| compound | space group | case | method | remark | result |
|---|---|---|---|---|---|
| PSG with a 1:8 P:Si atomic ratio (modeled as Si32P4O74) | - | reaction P-O + NH3 → P-NH2 + H-O of one molecule with one P-O bond, one representative 1.55 Å P–O bond in a 147° P–O–Si linkage, with 4 O ligands on the attacked P and 1 P and 1 Si on the leaving O | r2SCAN on r2SCAN+rVV10 geometries | the same calculation in r2SCAN+rVV10 missed its lab check on reaction energies; the glass is a bond-switching model | product-state energy with the free molecule plus empty glass as the zero of energy (negative = more stable) 0.80 eV |
| amorphous SiO2 with 4.1 Si-CH3 per nm² | - | C atom (in a molecule with no bond to the surface; bonded to 3 H and O; one of 3 alike) of intact adsorbed Si(nPr)(OMe)3, coverage 0.69 per nm² | r2SCAN on r2SCAN+rVV10 geometries | one small patch, and a learned potential made the glass | Bader atomic charge q(C) in the electronic ground state 0.49 e; Q_Bader of C (final state, incl. core-hole charge) -0.58 e; extra electrons in the adsorbate's Bader volumes with the core hole relative to the ground state (overestimate of charge transfer) 0.03; range of initial-state C 1s core-level shifts among like atoms (max − min) 0.47 eV |
| Sr in place of Zr at the 180° domain wall on (010) in polar orthorhombic (Pca21) ZrO2 | - | with the tetragonal pattern kept and the polar layers in register, charge -2, defect at (0, 0, 0) of the non-polar parent's cell, one defect per 54 Å² of wall | r2SCAN on r2SCAN+rVV10 geometries | not checked against measurements; the periodic cell distorts the wall's potential step; the wall slides freely from some places; uncorrected for its images' field, which can attract the wall | defect–wall interaction energy, with attraction counted as positive 0.178 eV |
| OH⁻ attack on a VO(OH)2-OVO(OH)2 cluster representing V2O5 with V–O bond rupture in aqueous medium | - | 3 extra explicit H2O, [etchant] = 1 M, hydrolysis pathway | ωB97M-V/SMD//B3LYP-D4 | this method missed its lab check; the metal has fewer neighbors than in many solids, so may react far more easily than its film; the metal may hold too few waters; ωB97M-V's barriers on metals are below measured ones; forms with a further bridge, which can be much lower, were left out | electronic part (gas phase) of the Gibbs activation barrier at 25 °C 54.4 kJ mol⁻¹; continuum solvation correction ΔΔG_solv to the free-energy barrier at 25 °C -3.3 kJ mol⁻¹; ZPE part of the Gibbs barrier (25 °C) -7.0 kJ mol⁻¹; finite-temperature enthalpy correction to the Gibbs free energy barrier (without ZPVE) at 25 °C 1.4 kJ mol⁻¹; entropic component of the activation free energy (−TΔS, 25 °C) -5.5 kJ mol⁻¹ |
| exchange reaction ScBr3(g) + Zn(C2H5)2(g) → Sc(C2H5)Br2(g) + Zn(C2H5)Br(g) | - | - | PBE0-D3(BJ)//ωB97X-D3(BJ) | not checked against measurements | ΔHr(T = 298 K) 16.4 kJ mol⁻¹ |
| RuO4 on an initially clean (110) surface of RuAl | - | molecular adsorption, coverage 1.00 nm⁻² | r2SCAN+rVV10 | partly dissociated, with a bond stretched by over 18%; at best metastable, as a reacted form is lower in r2SCAN+rVV10 | shortest Ru(ads)–Ru(surf) bond 2.62 Å; length of the shortest adsorbate-to-surface Ru-Al bond 2.34 Å; length of the shortest adsorbate-to-surface O-Ru bond 2.08 Å; length of the shortest adsorbate-to-surface O-Al bond 2.01 Å; largest change in Ru–O bond distance upon adsorption 0.370 Å |
| SrCu2Sb2 | P4/nmm | DFT-r2SCAN optimised crystal structure | LAK + Boltzmann transport with a constant mean free path | the same calculation in r2SCAN missed its lab check; so anisotropic that a polycrystal's value can lie far from the mean | weak-field ordinary Hall coefficient at 295 K with the magnetic field along the a axis 7.15 ×10⁻¹⁰ m³/C; ordinary weak-field Hall coefficient at 295 K with the field along the c axis (negative for electron-like carriers) 2.52 ×10⁻¹⁰ m³/C; orientationally averaged weak-field ordinary Hall coefficient at 295 K 5.61 ×10⁻¹⁰ m³/C |
| cyclo[C(CH2)CCHCHCH]* → cyclo[C(CH)CCHCHCH]* + H* on Si-terminated PtSi(011) (b < a < c) | - | - | harmonic transition-state theory on RPBE//rev-vdW-DF2 | - | log10(kf/s⁻¹) at 200 °C 2.7; log10(kf/s⁻¹) at 300 °C 4.5; log10(kf/s⁻¹) at 400 °C 5.8; log10 of the reverse rate coefficient in s⁻¹ per surface site at 300 °C, for unit coverages of the reacting species -0.1 |